Computed values

Q: What does rSCAN give for PtAg$_3$ (space group Pm$\bar{3}$m) (+2% uniaxial deformation along [001])?
A: The average DOS within approximately ±0.2 eV of the Fermi level is 0.289 states/eV per atom, the average band velocity magnitude at E$_F$ is 9.874 10⁵ m/s, the strain energy per atom is 1.507 meV atom⁻¹ and the uniaxial stress (tension positive) is 1.519 GPa.

Task: estimate the PBEsol result for PbB2SnO6 (space group R-3) (+3% uniaxial strain along [0001]).
Answer: calculated lowest direct bandgap 3.964 eV

Task: estimate the HISS result for Mg2Zn4Sb3As (space group Cm).
Answer: calculated band gap 0.00 eV

Q: What does HSE06 give for SrGeNb$_2$O$_8$ (space group C2/m)?
A: The V/N is 15.3 Å³ per atom.

Task: estimate the r²SCAN result for ordered ZnZr$_{0.5}$Ti$_{0.5}$O$_3$ (space group R3).
Answer: V/N 10.9 Å³ per atom

Task: estimate the HSE12s+SOC result for scandium disilicide (ScSi$_2$) (space group Cmcm).
Answer: calculated band gap 0.00 eV

Q: What does HSE06 give for Zr$_4$CN$_3$ (space group Pm)?
A: The average DOS within approximately ±0.2 eV of the Fermi level is 0.308 states/eV per atom.

Task: estimate the r²SCAN result for WZr$_2$TiN$_2$ (space group Amm2).
Answer: average DOS within approximately ±0.2 eV of the Fermi level 0.538 states/eV per atom, free-carrier plasma energy averaged over all directions 3.394 eV and mean ρ$_0$ × λ over crystal directions 14.94 10⁻¹⁶ Ω m²